Calculated properties

A Mn_Ti center in orthorhombic TiGeO4 (#65) was studied in derived from HSE06, and from the study of a defect (r2SCAN, against HSE06's band edges), where its depth of the Mn acceptor level from the nearest band edge equals 0.44 eV.